We ran r²SCAN on Zr2HgI2Br2 (#12) and found that its mean distance d_avg of the 8 nearest atoms from the Zr site is 2.956 Å.